First-principles data

r²SCAN ΔSCF on HSE06 geometries predicts that an As atom (bonded to 1 Si at 2.52 Å, 1 Ga at 2.59 Å and 2 In at 2.63 to 2.67 Å; bonded to the added Si; 1.9 Å into the In0.5Ga0.5As from the interface) at a Ga dangling bond (backed by two As and one O) with Si in place of the Ga (charge +1; spin moment 1 μB; 0.5 Å into the In0.5Ga0.5As from the interface) in a stack of Al₂O₃ on the cation-terminated (001) face of In₀.₅Ga₀.₅As (remark: atoms' shifts narrowly missed their lab check; one small model of the interface; the alloy is an ordered stand-in; the mean of any spin-split line; the defect has rebonded away from its first site) has a core-level As 3d binding-energy shift (relative to the mean line inside the In0.5Ga0.5As without the defect) of 0.62 eV.
PBEsol ΔSCF on r²SCAN geometries predicts that boron-site beryllium in cubic BAs (charge -1, atom: As with 3 B at 2.06 Å and 1 Be at 2.13 Å, 2.1 Å from the defect) (remark: such values missed their lab check; one k-point can split like atoms by about 0.3 eV) has a core-level As 3d binding-energy shift (relative to the perfect crystal) of -0.99 eV.
PBEsol ΔSCF on r²SCAN geometries gives As on C's site next to Be on C's site in C (Fd-3m) (charge -1, atom: As with 3 C at 1.79 Å and 1 Be at 1.81 Å, part of the defect) (remark: such values missed their lab check; one k-point can split like atoms by about 0.3 eV) a core-level As 3d binding-energy shift (relative to As on C's site at charge +1) of -3.51 eV.
PBEsol ΔSCF on r²SCAN geometries predicts that As on N's site next to Ge on Ga's site in wurtzite GaN (P63mc) (charge +1, atom: As with 1 Ge at 2.24 Å and 3 Ga at 2.27 to 2.28 Å, part of the defect) (remark: such values missed their lab check) has a core-level As 3d binding-energy shift (relative to As on Ga's site at charge +2) of -3.88 eV.
PBEsol ΔSCF on r²SCAN geometries gives aluminum-site titanium in AlAs (charge +1, atom: As with 1 Ti at 2.47 Å and 3 Al at 2.49 to 2.50 Å, 2.5 Å from the defect) (remark: such values missed their lab check; one k-point can split like atoms by about 0.3 eV) a core-level As 3d binding-energy shift (relative to the perfect crystal) of 0.31 eV.